Q: What does HISS give for the (010) face of α-OsP4 (No. 14) (18.7 Å film)?
A: The ionization energy is 6.06 eV.

Q: What does vdW-DF-cx give for a 2D sheet of Nb2Sn3S10 (No. 12) (2 layers)?
A: The ionization energy is 5.84 eV.

Task: estimate the DFT-PBEsol result for a neutral missing fluorine atom (site 1 of 3) in a sheet of MgSb2F8 (33-atom cell).
Answer: ionization energy 4.09 eV

Q: What does r2SCAN+rVV10 give for the (001) face of KInS (No. 63) (6.0 Å film)?
A: The ionization energy is 4.03 eV.

Task: estimate the DFT-HSE06 result for the (010) face of ordered In0.2Ga0.8As0.8Sb0.2 (No. 8) (4.1 Å film).
Answer: ionization energy 5.52 eV

Task: estimate the rev-vdW-DF2 result for a 2D sheet of TiSnS3Se (No. 6) (2 layers) (remark: doubtful).
Answer: ionization energy 6.37 eV

Task: estimate the HSE12s result for a sheet of Cu2MoSe4 (I-42m) (2 layers).
Answer: ionization energy 5.97 eV

Q: What does WC give for the (110) face of LaPtAs (No. 109) (5.9 Å film)?
A: The ionization energy is 3.53 eV.

Q: What does DFT-HSE06 give for the (10-10) surface of NaIrS2 (P-3m1) (15.7 Å film)?
A: The ionization energy is 5.11 eV.

Task: estimate the DFT (LDA) result for the (010) surface of SrVO3 (P21/m) (5.9 Å film).
Answer: ionization energy 2.61 eV

Q: What does DFT-r2SCAN give for the (001) face of SrTlO2Br (No. 11) (16.4 Å film)?
A: The ionization energy is 5.47 eV.

Q: What does DFT-HSE06 give for the (110) face of antifluorite Mg2Ge (No. 225) (6.7 Å film)?
A: The ionization energy is 4.21 eV.

Task: estimate the HISS+SOC result for the (100) face of Sc2Ga3AlN6 (No. 12) (13.6 Å film).
Answer: ionization energy 4.94 eV

Q: What does DFT-r2SCAN give for a film with its surfaces parallel to the (010) planes of Ca2MnO4 (about 14 Å thick (on the ordered crystal's own axes), with Mg for the outermost Ca)?
A: The ionization energy is 6.27 eV.

Task: estimate the N12-SX result for the (110) face of LiScAuAl (No. 216) (4.5 Å film).
Answer: ionization energy 3.00 eV

Task: estimate the DFT-PBEsol result for the (010) face of ordered Cd0.2Zn0.8Se0.8Te0.2 (No. 44) (8.2 Å film).
Answer: ionization energy 5.02 eV

Q: What does DFT-r2SCAN give for the (010) face of Fr2Na3Br5 (No. 12) (7.0 Å film)?
A: The ionization energy is 5.72 eV.

Q: What does HISS+SOC give for the (100) surface of Pb4Se3Te (Imm2) (15.5 Å film)?
A: The ionization energy is 4.65 eV.

Q: What does vdW-DF give for the (100) face of ordered Ge0.8Si0.2 (No. 12) (11.5 Å film, hydrogen-capped)?
A: The ionization energy is 4.72 eV.

Q: What does WC give for the (110) surface of NaBH4 (P42/nmc) (9.0 Å film)?
A: The ionization energy is 7.02 eV.

Q: What does DFT-r2SCAN give for a film with its surfaces parallel to the (0001) planes of Ge3N4 (about 8 Å thick)?
A: The ionization energy is 6.22 eV.

Task: estimate the HSE12s result for the (001) face of SrSeO4 (No. 14) (10.4 Å film).
Answer: ionization energy 8.99 eV

Task: estimate the sX-LDA result for the (11-20) face of CaAlAsO (No. 186) (3.9 Å film).
Answer: ionization energy 5.23 eV

Task: estimate the r2SCAN+rVV10 result for the (010) surface of SrScCuTe3 (P21/m) (8.4 Å film).
Answer: ionization energy 4.95 eV

Q: What does DFT-PBEsol give for the (010) face of CdHg4ZnS6 (No. 8) (18.4 Å film)?
A: The ionization energy is 5.73 eV.

Q: What does DFT-PBEsol give for the (010) face of Lu2ZrO5 (No. 63) (10.9 Å film)?
A: The ionization energy is 6.34 eV.

Task: estimate the DFT-r2SCAN result for the (010) face of Ba2ThCu2Se5 (No. 12) (6.3 Å film).
Answer: ionization energy 3.75 eV

Q: What does HSEsol give for the (110) face of YScN2 (No. 141) (16.6 Å film)?
A: The ionization energy is 3.58 eV.

Task: estimate the DFT-r2SCAN result for a film with its surfaces parallel to the (001) planes of CaMgS2 (about 8 Å thick (on the ordered crystal's own axes)).
Answer: ionization energy 5.33 eV

Task: estimate the HISS result for the (100) face of Pb3Sn2SeTe4 (No. 44) (8.9 Å film).
Answer: ionization energy 4.83 eV

Task: estimate the DFT (LDA) result for the (11-20) face of MgPb4S2Se3 (No. 160) (4.2 Å film) (remark: doubtful: the cells may differ in a second way, such as a distortion that only some of them made, so their differences needn't come from the stated change).
Answer: ionization energy 5.24 eV

Task: estimate the optB86b-vdW result for a 2D sheet of ZrSSe (No. 10) (4 layers).
Answer: ionization energy 5.99 eV